Relaxed structures from a DFT study of B at the coincidence interface of Mo(110) with two sheets of graphene

They can include metastable forms and reference structures, such as a clean host or a free molecule. Learned potentials proposed many of the starting structures, and made any amorphous part.

A periodic cell (BC88Mo96), relaxed in r2SCAN+rVV10 with the first 60 atoms held:
185
Lattice="1.8149 10.2666 0 -9.9819 5.1333 0 1.5356 -0.8638 19.158" pbc="T T T"
C -5.473 10.73 13.515
C -4.086 11.024 13.556
C -4.894 8.398 13.664
C -3.52 8.694 13.7
C -5.863 9.403 13.68
C -3.122 10.023 13.72
C -6.438 11.729 13.681
C -6.036 13.057 13.738
C -4.665 13.352 13.743
C -3.699 12.345 13.768
C -5.284 7.086 13.942
C -6.088 4.4 14.004
C 2.191 6.304 14.019
C -2.564 7.698 13.98
C -7.204 9.109 14.049
C -6.99 14.052 14.034
C -4.173 2.376 14.132
C -4.732 4.732 14.127
C -8.411 5.111 14.133
C -7.046 5.419 14.098
C -4.325 6.07 14.054
C -2.96 6.374 14.087
C -6.639 6.76 14.107
C -1.772 10.313 14.091
C 1.794 4.966 14.169
C 1.209 7.289 14.19
C -7.604 7.77 14.231
C -1.184 7.99 14.183
C 1.611 8.627 14.218
C -0.783 9.33 14.216
C 0.599 0.989 14.321
C -1.795 1.696 14.327
C 0.995 2.318 14.279
C -3.769 3.719 14.279
C -2.386 4.034 14.284
C 0.403 4.657 14.289
C -1.989 5.363 14.285
C -0.193 6.996 14.263
C 0.618 9.624 14.3
C -1.373 11.651 14.26
C -0.797 0.695 14.408
C -1.396 3.029 14.396
C 0.005 3.324 14.389
C -0.593 5.658 14.356
Mo -6.158 7.075 16.447
Mo 1.085 1.962 16.542
Mo -7.962 4.524 16.469
Mo -5.227 4.489 16.457
Mo -2.489 4.467 16.54
Mo -3.43 7.044 16.461
Mo 2.043 7.047 16.482
Mo -0.707 7.073 16.534
Mo -7.042 9.609 16.457
Mo -4.327 9.641 16.536
Mo -1.64 9.649 16.503
Mo 1.114 9.608 16.546
Mo -5.235 12.199 16.531
Mo -2.529 12.222 16.48
Mo -1.604 1.899 16.568
Mo 0.206 4.518 16.552
Mo -0.408 2.792 1.741
Mo -9.486 5.353 1.732
Mo -6.769 5.36 1.722
Mo -4.044 5.362 1.74
Mo -7.677 7.924 1.717
Mo -4.958 7.933 1.725
Mo -2.222 7.916 1.745
Mo 0.49 7.927 1.743
Mo -8.587 10.501 1.727
Mo -5.865 10.495 1.718
Mo -3.132 10.488 1.737
Mo -0.415 10.492 1.741
Mo -6.768 13.062 1.727
Mo -4.045 13.059 1.731
Mo -3.138 2.794 1.751
Mo -1.318 5.36 1.751
Mo -5.868 6.632 3.922
Mo -6.795 9.23 3.916
Mo -4.026 9.223 3.924
Mo -4.94 11.78 3.943
Mo -1.317 1.497 3.964
Mo -7.662 4.075 3.951
Mo -4.938 4.077 3.961
Mo -2.221 4.078 3.98
Mo 0.487 4.072 3.968
Mo -8.577 6.64 3.952
Mo -3.131 6.639 3.97
Mo -0.413 6.638 3.982
Mo -1.315 9.194 3.977
Mo 1.403 9.21 3.965
Mo -7.677 11.781 3.953
Mo -2.213 11.77 3.967
Mo -5.071 8.012 6
Mo -5.85 10.521 6.133
Mo -6.746 13.067 6.146
Mo 0.512 0.215 6.178
Mo -3.099 2.768 6.194
Mo -0.396 2.757 6.199
Mo 1.395 5.342 6.174
Mo -6.74 5.369 6.182
Mo -4.025 5.377 6.225
Mo -7.709 7.909 6.187
Mo 0.515 7.918 6.216
Mo -3.115 10.474 6.186
Mo -0.393 10.471 6.216
Mo -3.994 13.08 6.169
Mo -1.315 5.334 6.252
Mo -2.222 7.898 6.254
B -3.881 7.154 7.506
Mo -1.32 1.45 8.345
Mo -2.15 3.984 8.312
Mo -7.636 4.117 8.315
Mo -6.752 9.207 8.291
Mo -7.599 11.76 8.316
Mo -4.928 11.823 8.286
Mo -4.868 4.026 8.379
Mo 0.529 4.065 8.424
Mo -8.599 6.65 8.39
Mo -5.794 6.601 8.358
Mo -0.289 6.61 8.415
Mo -4.028 9.152 8.353
Mo -1.3 9.188 8.438
Mo 1.441 9.173 8.367
Mo -2.216 11.728 8.369
Mo -2.862 6.473 9.152
C -6.66 10.572 10.422
C -6.068 8.241 10.529
C -7.066 9.235 10.542
C -5.26 10.873 10.46
C -4.859 12.197 10.524
C -3.466 12.509 10.543
C -7.255 12.909 10.495
C -5.856 13.202 10.463
C -7.277 4.268 10.568
C -5.881 4.569 10.623
C -8.272 5.272 10.633
C 0.947 6.122 10.646
C -6.476 6.903 10.612
C -4.676 8.545 10.637
C -4.272 9.865 10.564
C -2.888 10.171 10.582
C -7.651 11.574 10.555
C -4.888 3.582 10.739
C 1.528 3.801 10.736
C -5.493 5.915 10.719
C -7.879 6.609 10.673
C 0.384 8.47 10.704
C 1.752 8.785 10.687
C -2.48 11.513 10.677
C 0.331 -0.154 10.796
C -0.022 7.125 10.753
C -1.932 9.159 10.772
C -0.572 9.488 10.823
C 1.126 2.467 10.869
C 0.549 4.789 10.868
C -2.953 1.554 11.012
C -4.128 6.215 11.034
C -1.377 6.819 11.02
C -3.724 7.546 10.972
C -2.347 7.838 10.987
C -0.174 10.813 11.035
C -0.623 0.845 11.08
C -3.542 3.866 11.103
C -0.221 2.17 11.208
C -0.789 4.495 11.243
C -3.154 5.208 11.201
C -2.574 2.874 11.258
C -1.766 5.499 11.264
C -1.188 3.168 11.359
Mo -6.159 3.214 18.646
Mo -7.047 5.777 18.637
Mo -4.328 5.787 18.636
Mo -5.222 8.352 18.638
Mo -6.142 10.929 18.649
Mo 0.215 0.644 18.71
Mo -3.441 3.21 18.679
Mo -0.694 3.214 18.72
Mo 2.049 3.224 18.671
Mo -1.606 5.78 18.702
Mo 1.136 5.79 18.674
Mo -2.507 8.337 18.667
Mo 0.209 8.341 18.682
Mo 2.926 8.351 18.669
Mo -3.429 10.903 18.662
Mo -0.718 10.9 18.685

A periodic cell (BC88Mo96), relaxed in r2SCAN+rVV10 with the first 60 atoms held:
185
Lattice="1.8149 10.2666 0 -9.9819 5.1333 0 1.5356 -0.8638 19.158" pbc="T T T"
C -5.473 10.73 13.515
C -4.086 11.024 13.556
C -4.894 8.398 13.664
C -3.52 8.694 13.7
C -5.863 9.403 13.68
C -3.122 10.023 13.72
C -6.438 11.729 13.681
C -6.036 13.057 13.738
C -4.665 13.352 13.743
C -3.699 12.345 13.768
C -5.284 7.086 13.942
C -6.088 4.4 14.004
C 2.191 6.304 14.019
C -2.564 7.698 13.98
C -7.204 9.109 14.049
C -6.99 14.052 14.034
C -4.173 2.376 14.132
C -4.732 4.732 14.127
C -8.411 5.111 14.133
C -7.046 5.419 14.098
C -4.325 6.07 14.054
C -2.96 6.374 14.087
C -6.639 6.76 14.107
C -1.772 10.313 14.091
C 1.794 4.966 14.169
C 1.209 7.289 14.19
C -7.604 7.77 14.231
C -1.184 7.99 14.183
C 1.611 8.627 14.218
C -0.783 9.33 14.216
C 0.599 0.989 14.321
C -1.795 1.696 14.327
C 0.995 2.318 14.279
C -3.769 3.719 14.279
C -2.386 4.034 14.284
C 0.403 4.657 14.289
C -1.989 5.363 14.285
C -0.193 6.996 14.263
C 0.618 9.624 14.3
C -1.373 11.651 14.26
C -0.797 0.695 14.408
C -1.396 3.029 14.396
C 0.005 3.324 14.389
C -0.593 5.658 14.356
Mo -6.158 7.075 16.447
Mo 1.085 1.962 16.542
Mo -7.962 4.524 16.469
Mo -5.227 4.489 16.457
Mo -2.489 4.467 16.54
Mo -3.43 7.044 16.461
Mo 2.043 7.047 16.482
Mo -0.707 7.073 16.534
Mo -7.042 9.609 16.457
Mo -4.327 9.641 16.536
Mo -1.64 9.649 16.503
Mo 1.114 9.608 16.546
Mo -5.235 12.199 16.531
Mo -2.529 12.222 16.48
Mo -1.604 1.899 16.568
Mo 0.206 4.518 16.552
Mo -0.41 2.799 1.745
Mo -9.483 5.361 1.734
Mo -6.764 5.373 1.724
Mo -4.047 5.37 1.746
Mo -7.674 7.936 1.725
Mo -4.953 7.942 1.733
Mo -2.225 7.931 1.746
Mo 0.491 7.936 1.742
Mo -8.581 10.503 1.734
Mo -5.859 10.499 1.732
Mo -6.763 13.066 1.725
Mo -4.037 13.061 1.733
Mo -3.134 2.801 1.757
Mo -1.314 5.365 1.756
Mo -3.13 10.497 1.751
Mo -0.417 10.505 1.751
Mo -7.641 4.068 3.926
Mo -8.566 6.663 3.934
Mo 1.395 9.204 3.937
Mo -1.311 1.521 3.983
Mo -4.932 4.091 3.97
Mo -2.219 4.083 3.986
Mo 0.491 4.083 3.975
Mo -5.854 6.659 3.953
Mo -3.123 6.663 3.969
Mo -0.417 6.658 3.981
Mo -6.771 9.223 3.955
Mo -4.029 9.218 3.968
Mo -1.305 9.228 3.988
Mo -7.68 11.784 3.957
Mo -4.943 11.787 3.953
Mo -2.215 11.789 3.983
Mo -9.361 5.282 6.036
Mo -5.863 10.502 6.14
Mo -3.117 2.828 6.241
Mo -6.726 5.382 6.186
Mo -4.04 5.398 6.19
Mo -1.337 5.395 6.224
Mo 1.367 5.356 6.192
Mo -7.687 7.924 6.186
Mo -4.942 7.946 6.16
Mo -2.219 7.95 6.236
Mo 0.502 7.956 6.229
Mo -3.121 10.529 6.189
Mo -6.764 13.045 6.153
Mo -4.023 13.092 6.175
Mo -0.416 2.781 6.258
Mo -0.382 10.524 6.26
B -0.561 0.995 7.56
Mo -7.677 4.108 8.318
Mo -2.278 4.127 8.321
Mo -5.821 6.648 8.341
Mo -6.779 9.188 8.302
Mo -4.068 9.278 8.322
Mo -7.66 11.736 8.323
Mo -4.974 11.82 8.3
Mo -4.942 4.1 8.401
Mo 0.45 4.133 8.417
Mo -8.624 6.707 8.399
Mo -3.114 6.723 8.393
Mo -0.396 6.671 8.409
Mo -1.341 9.269 8.434
Mo 1.403 9.253 8.425
Mo -2.274 11.82 8.408
Mo -1.459 1.664 9.29
C -6.588 10.346 10.448
C -5.185 10.639 10.433
C -5.99 8.008 10.483
C -4.592 8.299 10.543
C -6.984 9.013 10.546
C -4.789 11.973 10.529
C -7.18 12.676 10.54
C -5.785 12.975 10.453
C -7.197 4.044 10.568
C -8.189 5.038 10.636
C 1.021 5.903 10.63
C -6.385 6.672 10.586
C -4.2 9.631 10.557
C -2.819 9.948 10.573
C -7.578 11.35 10.579
C -3.401 12.287 10.638
C -5.801 4.341 10.677
C -5.395 5.677 10.702
C -7.786 6.378 10.658
C 1.827 8.551 10.73
C -8.376 8.707 10.656
C -1.858 8.936 10.737
C -2.426 11.294 10.742
C 1.218 2.231 10.801
C -4.818 3.355 10.831
C 0.621 4.564 10.802
C 0.052 6.908 10.759
C -3.626 7.29 10.778
C -2.265 7.596 10.809
C 0.46 8.245 10.778
C 2.228 9.872 10.821
C -4.025 5.972 10.946
C -1.306 6.585 10.93
C -0.503 9.258 10.876
C -0.539 0.601 11.148
C -0.112 10.575 11.145
C -1.086 11.589 11.123
C -0.138 1.938 11.164
C -3.482 3.656 11.207
C -0.721 4.284 11.176
C -3.075 4.982 11.225
C -1.693 5.276 11.221
C -2.511 2.652 11.326
C -1.115 2.946 11.31
Mo -6.158 3.217 18.648
Mo -7.045 5.782 18.641
Mo -4.326 5.792 18.636
Mo -5.219 8.355 18.642
Mo 0.216 0.651 18.712
Mo -3.44 3.212 18.681
Mo -0.695 3.219 18.722
Mo 2.05 3.226 18.673
Mo -1.604 5.786 18.705
Mo 1.138 5.795 18.674
Mo -2.507 8.341 18.671
Mo 0.209 8.349 18.685
Mo 2.926 8.356 18.671
Mo -6.139 10.931 18.652
Mo -3.427 10.904 18.664
Mo -0.716 10.905 18.688

A periodic cell (BC88Mo96), relaxed in r2SCAN+rVV10 with the first 60 atoms held:
185
Lattice="1.8149 10.2666 0 -9.9819 5.1333 0 1.5356 -0.8638 19.158" pbc="T T T"
C -5.473 10.73 13.515
C -4.086 11.024 13.556
C -4.894 8.398 13.664
C -3.52 8.694 13.7
C -5.863 9.403 13.68
C -3.122 10.023 13.72
C -6.438 11.729 13.681
C -6.036 13.057 13.738
C -4.665 13.352 13.743
C -3.699 12.345 13.768
C -5.284 7.086 13.942
C -6.088 4.4 14.004
C 2.191 6.304 14.019
C -2.564 7.698 13.98
C -7.204 9.109 14.049
C -6.99 14.052 14.034
C -4.173 2.376 14.132
C -4.732 4.732 14.127
C -8.411 5.111 14.133
C -7.046 5.419 14.098
C -4.325 6.07 14.054
C -2.96 6.374 14.087
C -6.639 6.76 14.107
C -1.772 10.313 14.091
C 1.794 4.966 14.169
C 1.209 7.289 14.19
C -7.604 7.77 14.231
C -1.184 7.99 14.183
C 1.611 8.627 14.218
C -0.783 9.33 14.216
C 0.599 0.989 14.321
C -1.795 1.696 14.327
C 0.995 2.318 14.279
C -3.769 3.719 14.279
C -2.386 4.034 14.284
C 0.403 4.657 14.289
C -1.989 5.363 14.285
C -0.193 6.996 14.263
C 0.618 9.624 14.3
C -1.373 11.651 14.26
C -0.797 0.695 14.408
C -1.396 3.029 14.396
C 0.005 3.324 14.389
C -0.593 5.658 14.356
Mo -6.158 7.075 16.447
Mo 1.085 1.962 16.542
Mo -7.962 4.524 16.469
Mo -5.227 4.489 16.457
Mo -2.489 4.467 16.54
Mo -3.43 7.044 16.461
Mo 2.043 7.047 16.482
Mo -0.707 7.073 16.534
Mo -7.042 9.609 16.457
Mo -4.327 9.641 16.536
Mo -1.64 9.649 16.503
Mo 1.114 9.608 16.546
Mo -5.235 12.199 16.531
Mo -2.529 12.222 16.48
Mo -1.604 1.899 16.568
Mo 0.206 4.518 16.552
Mo -3.151 2.802 1.749
Mo -0.413 2.791 1.744
Mo -9.502 5.362 1.743
Mo -6.797 5.377 1.725
Mo -4.064 5.372 1.736
Mo -1.316 5.363 1.747
Mo -7.69 7.929 1.738
Mo -4.968 7.937 1.736
Mo -2.227 7.925 1.743
Mo -8.585 10.496 1.738
Mo -5.874 10.494 1.73
Mo -3.142 10.489 1.738
Mo -6.78 13.067 1.738
Mo -4.068 13.066 1.732
Mo 0.488 7.933 1.752
Mo -0.42 10.498 1.753
Mo -4.995 4.109 3.928
Mo -2.225 4.099 3.941
Mo -4.964 11.78 3.949
Mo -2.248 11.774 3.938
Mo -1.333 1.516 3.984
Mo -7.704 4.086 3.969
Mo 0.478 4.075 3.989
Mo -0.409 6.644 3.983
Mo -8.602 6.651 3.982
Mo -5.878 6.652 3.954
Mo -3.133 6.652 3.96
Mo -6.787 9.217 3.969
Mo -4.046 9.211 3.954
Mo -1.317 9.216 3.982
Mo 1.388 9.222 3.985
Mo -7.69 11.774 3.967
Mo -3.265 2.899 6.034
Mo -4.951 7.935 6.147
Mo 0.473 0.22 6.25
Mo -6.792 5.357 6.181
Mo -4.055 5.401 6.161
Mo -1.335 5.353 6.236
Mo 1.383 5.351 6.231
Mo -7.689 7.911 6.196
Mo -2.199 7.942 6.198
Mo 0.511 7.908 6.231
Mo -5.877 10.488 6.152
Mo -3.118 10.514 6.179
Mo -6.778 13.047 6.179
Mo -4.085 13.065 6.174
Mo -0.446 2.787 6.27
Mo -0.401 10.525 6.262
B -2.084 2.052 7.555
Mo -4.95 4.075 8.317
Mo -5.845 6.635 8.323
Mo -3.151 6.698 8.348
Mo -6.742 9.174 8.33
Mo 1.448 9.184 8.341
Mo -4.035 9.253 8.294
Mo -4.977 11.8 8.298
Mo 0.52 4.048 8.44
Mo -7.686 4.086 8.385
Mo -2.242 4.056 8.42
Mo -8.542 6.641 8.422
Mo -0.434 6.627 8.412
Mo -1.276 9.168 8.41
Mo -7.686 11.724 8.391
Mo -2.183 11.729 8.386
Mo -1.194 1.41 9.302
C -4.872 10.447 10.425
C -5.072 5.482 10.495
C -5.672 7.817 10.472
C -4.272 8.111 10.461
C -3.878 9.445 10.524
C -6.268 10.153 10.519
C -4.477 11.785 10.516
C -4.487 3.152 10.638
C -6.876 3.853 10.622
C -5.477 4.145 10.573
C -3.679 5.78 10.588
C -6.067 6.484 10.573
C -3.285 7.107 10.61
C -1.905 7.416 10.642
C -6.659 8.824 10.586
C -2.486 9.752 10.596
C -3.078 12.079 10.612
C -5.472 12.783 10.566
C -7.453 6.176 10.701
C -8.04 8.509 10.659
C -2.098 11.095 10.75
C -7.243 11.163 10.707
C 0.975 4.382 10.806
C -7.857 4.837 10.807
C -2.709 4.771 10.793
C 1.376 5.722 10.797
C -0.942 6.409 10.808
C -8.426 7.167 10.827
C -1.506 8.759 10.763
C -6.854 12.49 10.766
C -3.112 3.451 10.857
C -1.345 5.077 10.891
C 0.417 6.734 10.914
C -0.38 4.072 10.987
C 0.808 8.051 11.139
C 2.18 8.349 11.077
C -0.163 9.045 11.107
C 2.591 9.667 11.127
C -0.747 11.384 11.139
C 0.206 1.736 11.171
C -2.16 2.452 11.164
C -0.772 2.748 11.204
C -0.189 0.402 11.308
C 0.23 10.378 11.269
Mo -6.167 3.217 18.649
Mo -7.053 5.779 18.641
Mo -4.335 5.791 18.64
Mo -5.225 8.352 18.641
Mo 0.21 0.648 18.712
Mo -3.449 3.213 18.68
Mo -0.699 3.218 18.719
Mo 2.046 3.223 18.675
Mo -1.611 5.785 18.701
Mo 1.135 5.791 18.675
Mo -2.513 8.338 18.671
Mo 0.207 8.345 18.683
Mo 2.923 8.355 18.676
Mo -6.145 10.929 18.657
Mo -3.437 10.904 18.662
Mo -0.724 10.903 18.688

A periodic cell (C88Mo96), relaxed in r2SCAN+rVV10 with the first 60 atoms held:
184
Lattice="1.8149 10.2666 0 -9.9819 5.1333 0 1.5356 -0.8638 19.158" pbc="T T T"
C -5.473 10.73 13.515
C -4.086 11.024 13.556
C -4.894 8.398 13.664
C -3.52 8.694 13.7
C -5.863 9.403 13.68
C -3.122 10.023 13.72
C -6.438 11.729 13.681
C -6.036 13.057 13.738
C -4.665 13.352 13.743
C -3.699 12.345 13.768
C -5.284 7.086 13.942
C -6.088 4.4 14.004
C 2.191 6.304 14.019
C -2.564 7.698 13.98
C -7.204 9.109 14.049
C -6.99 14.052 14.034
C -4.173 2.376 14.132
C -4.732 4.732 14.127
C -8.411 5.111 14.133
C -7.046 5.419 14.098
C -4.325 6.07 14.054
C -2.96 6.374 14.087
C -6.639 6.76 14.107
C -1.772 10.313 14.091
C 1.794 4.966 14.169
C 1.209 7.289 14.19
C -7.604 7.77 14.231
C -1.184 7.99 14.183
C 1.611 8.627 14.218
C -0.783 9.33 14.216
C 0.599 0.989 14.321
C -1.795 1.696 14.327
C 0.995 2.318 14.279
C -3.769 3.719 14.279
C -2.386 4.034 14.284
C 0.403 4.657 14.289
C -1.989 5.363 14.285
C -0.193 6.996 14.263
C 0.618 9.624 14.3
C -1.373 11.651 14.26
C -0.797 0.695 14.408
C -1.396 3.029 14.396
C 0.005 3.324 14.389
C -0.593 5.658 14.356
Mo -6.158 7.075 16.447
Mo 1.085 1.962 16.542
Mo -7.962 4.524 16.469
Mo -5.227 4.489 16.457
Mo -2.489 4.467 16.54
Mo -3.43 7.044 16.461
Mo 2.043 7.047 16.482
Mo -0.707 7.073 16.534
Mo -7.042 9.609 16.457
Mo -4.327 9.641 16.536
Mo -1.64 9.649 16.503
Mo 1.114 9.608 16.546
Mo -5.235 12.199 16.531
Mo -2.529 12.222 16.48
Mo -1.604 1.899 16.568
Mo 0.206 4.518 16.552
Mo -9.496 5.357 1.746
Mo -6.78 5.365 1.736
Mo -4.059 5.363 1.747
Mo -7.686 7.927 1.738
Mo -4.963 7.933 1.739
Mo -2.231 7.921 1.749
Mo -8.585 10.496 1.741
Mo -5.868 10.492 1.736
Mo -6.774 13.064 1.739
Mo -4.059 13.062 1.745
Mo -3.145 2.794 1.76
Mo -0.416 2.789 1.753
Mo -1.318 5.356 1.758
Mo 0.486 7.932 1.755
Mo -3.138 10.489 1.752
Mo -0.421 10.496 1.761
Mo -1.326 1.509 3.996
Mo -7.692 4.085 3.975
Mo -4.95 4.077 3.975
Mo -2.234 4.073 3.984
Mo 0.479 4.073 3.987
Mo -8.593 6.643 3.973
Mo -5.87 6.645 3.958
Mo -3.131 6.641 3.971
Mo -0.418 6.645 3.984
Mo -6.783 9.212 3.963
Mo -4.039 9.205 3.966
Mo -1.315 9.212 3.992
Mo 1.395 9.215 3.984
Mo -7.689 11.777 3.967
Mo -4.957 11.779 3.957
Mo -2.231 11.779 3.976
Mo -5.87 10.495 6.147
Mo -3.095 2.782 6.245
Mo -0.421 2.792 6.243
Mo -6.778 5.361 6.18
Mo -4.056 5.37 6.184
Mo -1.338 5.364 6.239
Mo 1.378 5.36 6.207
Mo -7.692 7.918 6.183
Mo -4.955 7.922 6.156
Mo -2.222 7.913 6.228
Mo 0.497 7.924 6.232
Mo -3.119 10.499 6.178
Mo -0.405 10.493 6.247
Mo -6.779 13.058 6.168
Mo -4.036 13.07 6.175
Mo 0.443 0.249 6.255
Mo -7.675 4.097 8.324
Mo -2.273 4.08 8.332
Mo -5.849 6.631 8.332
Mo -6.76 9.188 8.318
Mo -4.063 9.238 8.31
Mo -4.963 11.795 8.292
Mo -2.252 11.751 8.346
Mo -4.946 4.069 8.363
Mo 0.474 4.094 8.393
Mo -0.414 6.628 8.413
Mo -8.572 6.689 8.352
Mo -3.152 6.675 8.396
Mo -1.303 9.188 8.399
Mo 1.432 9.2 8.396
Mo -7.663 11.753 8.365
Mo -1.343 1.552 9.025
C -5.059 10.511 10.421
C -5.858 7.882 10.483
C -4.459 8.171 10.514
C -4.071 9.506 10.54
C -2.687 9.816 10.549
C -6.458 10.217 10.496
C -4.666 11.849 10.519
C -5.661 12.846 10.486
C -7.065 3.917 10.575
C -5.669 4.214 10.635
C -8.049 4.907 10.633
C -5.257 5.549 10.631
C -7.643 6.249 10.625
C -6.249 6.549 10.586
C -8.238 8.585 10.633
C -6.849 8.889 10.568
C -3.277 12.156 10.588
C -7.049 12.544 10.621
C -4.684 3.227 10.723
C -8.618 7.238 10.732
C -3.487 7.168 10.746
C -1.722 8.815 10.749
C -7.442 11.221 10.651
C -2.301 11.166 10.667
C 0.768 4.445 10.829
C -3.881 5.846 10.841
C 1.166 5.784 10.759
C -2.121 7.473 10.805
C 1.961 8.419 10.803
C 2.367 9.737 10.776
C 0.202 6.79 10.918
C -0.367 9.121 10.921
C -0.939 11.465 10.935
C -0.412 0.483 10.973
C -0.008 1.809 10.97
C -3.329 3.53 11.01
C -1.161 6.469 10.998
C 0.601 8.118 10.96
C 0.028 10.456 11.007
C -2.353 2.522 11.084
C -0.975 2.816 11.135
C -0.58 4.153 11.123
C -2.924 4.847 11.087
C -1.553 5.148 11.185
Mo -7.05 5.777 18.646
Mo -4.334 5.787 18.643
Mo -5.222 8.352 18.644
Mo 0.212 0.647 18.714
Mo -6.165 3.214 18.651
Mo -3.446 3.21 18.684
Mo -0.699 3.216 18.725
Mo 2.047 3.222 18.676
Mo -1.609 5.781 18.708
Mo 1.135 5.79 18.676
Mo -2.512 8.336 18.672
Mo 0.207 8.344 18.686
Mo 2.923 8.354 18.677
Mo -6.144 10.928 18.66
Mo -3.433 10.903 18.668
Mo -0.721 10.901 18.693

A periodic cell (BC88Mo96), relaxed in r2SCAN+rVV10 with the first 60 atoms held:
185
Lattice="1.8149 10.2666 0 -9.9819 5.1333 0 1.5356 -0.8638 19.158" pbc="T T T"
C -5.473 10.73 13.515
C -4.086 11.024 13.556
C -4.894 8.398 13.664
C -3.52 8.694 13.7
C -5.863 9.403 13.68
C -3.122 10.023 13.72
C -6.438 11.729 13.681
C -6.036 13.057 13.738
C -4.665 13.352 13.743
C -3.699 12.345 13.768
C -5.284 7.086 13.942
C -6.088 4.4 14.004
C 2.191 6.304 14.019
C -2.564 7.698 13.98
C -7.204 9.109 14.049
C -6.99 14.052 14.034
C -4.173 2.376 14.132
C -4.732 4.732 14.127
C -8.411 5.111 14.133
C -7.046 5.419 14.098
C -4.325 6.07 14.054
C -2.96 6.374 14.087
C -6.639 6.76 14.107
C -1.772 10.313 14.091
C 1.794 4.966 14.169
C 1.209 7.289 14.19
C -7.604 7.77 14.231
C -1.184 7.99 14.183
C 1.611 8.627 14.218
C -0.783 9.33 14.216
C 0.599 0.989 14.321
C -1.795 1.696 14.327
C 0.995 2.318 14.279
C -3.769 3.719 14.279
C -2.386 4.034 14.284
C 0.403 4.657 14.289
C -1.989 5.363 14.285
C -0.193 6.996 14.263
C 0.618 9.624 14.3
C -1.373 11.651 14.26
C -0.797 0.695 14.408
C -1.396 3.029 14.396
C 0.005 3.324 14.389
C -0.593 5.658 14.356
Mo -6.158 7.075 16.447
Mo 1.085 1.962 16.542
Mo -7.962 4.524 16.469
Mo -5.227 4.489 16.457
Mo -2.489 4.467 16.54
Mo -3.43 7.044 16.461
Mo 2.043 7.047 16.482
Mo -0.707 7.073 16.534
Mo -7.042 9.609 16.457
Mo -4.327 9.641 16.536
Mo -1.64 9.649 16.503
Mo 1.114 9.608 16.546
Mo -5.235 12.199 16.531
Mo -2.529 12.222 16.48
Mo -1.604 1.899 16.568
Mo 0.206 4.518 16.552
Mo -0.404 2.792 1.737
Mo -9.482 5.357 1.729
Mo -6.758 5.361 1.722
Mo -4.044 5.369 1.747
Mo -7.663 7.928 1.72
Mo -4.952 7.932 1.737
Mo 0.491 7.932 1.737
Mo -8.582 10.503 1.731
Mo -5.861 10.501 1.728
Mo -3.14 10.495 1.743
Mo -0.424 10.498 1.746
Mo -6.765 13.063 1.733
Mo -4.041 13.064 1.745
Mo -3.142 2.801 1.752
Mo -1.32 5.364 1.751
Mo -2.225 7.925 1.756
Mo -1.326 1.497 3.937
Mo 0.509 4.09 3.934
Mo -8.547 6.623 3.923
Mo -6.763 9.217 3.947
Mo -7.664 4.081 3.951
Mo -4.939 4.084 3.975
Mo -2.218 4.084 3.981
Mo -5.838 6.648 3.966
Mo -3.127 6.641 3.983
Mo -0.419 6.647 3.984
Mo -4.033 9.224 3.962
Mo -1.325 9.214 3.977
Mo 1.392 9.213 3.959
Mo -7.681 11.788 3.956
Mo -4.941 11.782 3.962
Mo -2.215 11.79 3.985
Mo -0.28 2.695 6.032
Mo -5.853 10.511 6.141
Mo -6.778 13.066 6.147
Mo 0.51 0.194 6.168
Mo -3.106 2.823 6.247
Mo -6.752 5.375 6.178
Mo -4.026 5.378 6.24
Mo 1.375 5.354 6.186
Mo -7.642 7.932 6.176
Mo -4.945 7.944 6.166
Mo 0.467 7.932 6.214
Mo -2.245 7.955 6.232
Mo -3.116 10.519 6.203
Mo -0.396 10.51 6.232
Mo -4.033 13.095 6.183
Mo -1.341 5.348 6.267
B -1.459 3.551 7.538
Mo -7.691 4.111 8.326
Mo -6.751 9.205 8.294
Mo -4.054 9.286 8.344
Mo -7.678 11.752 8.304
Mo -4.984 11.842 8.305
Mo -1.314 1.538 8.354
Mo -4.971 4.084 8.394
Mo 0.447 4.134 8.407
Mo -5.85 6.645 8.362
Mo -8.592 6.662 8.354
Mo -3.184 6.685 8.381
Mo -0.461 6.691 8.424
Mo -1.316 9.246 8.407
Mo 1.403 9.169 8.379
Mo -2.256 11.812 8.412
Mo -2.294 4.15 9.323
C -6.745 10.535 10.428
C -6.15 8.201 10.517
C -7.145 9.198 10.531
C -5.346 10.832 10.473
C -7.735 11.538 10.547
C -4.952 12.158 10.544
C -7.343 12.873 10.496
C -5.944 13.165 10.465
C -7.367 4.232 10.573
C -8.363 5.235 10.572
C 0.861 6.092 10.611
C -7.959 6.571 10.631
C -6.559 6.865 10.609
C -4.756 8.497 10.614
C -4.361 9.822 10.594
C -2.986 10.13 10.627
C -3.564 12.474 10.584
C 1.444 3.764 10.667
C -5.978 4.535 10.679
C 0.291 8.436 10.71
C 1.662 8.745 10.685
C 2.05 10.074 10.733
C -2.586 11.473 10.728
C 1.038 2.427 10.765
C -5.002 3.549 10.791
C 0.466 4.751 10.782
C -5.578 5.876 10.752
C -0.112 7.093 10.76
C -2.028 9.118 10.782
C -0.67 9.449 10.843
C -3.795 7.491 10.862
C -2.431 7.794 10.944
C -0.723 0.807 10.999
C -4.213 6.181 10.986
C -1.467 6.795 10.994
C -0.276 10.77 11.047
C -1.245 11.769 11.043
C -0.316 2.126 11.062
C -3.657 3.843 11.171
C -0.887 4.463 11.157
C -3.257 5.181 11.243
C -1.864 5.471 11.221
C -2.677 2.833 11.25
C -1.285 3.129 11.256
Mo -6.157 3.216 18.648
Mo -7.045 5.778 18.639
Mo -4.324 5.79 18.637
Mo -5.218 8.353 18.64
Mo 0.215 0.647 18.706
Mo -3.441 3.21 18.679
Mo -0.695 3.217 18.723
Mo 2.052 3.226 18.671
Mo -1.606 5.783 18.702
Mo 1.134 5.792 18.677
Mo -2.506 8.339 18.675
Mo 0.208 8.346 18.681
Mo 2.925 8.353 18.672
Mo -6.139 10.929 18.651
Mo -3.431 10.905 18.663
Mo -0.718 10.905 18.689
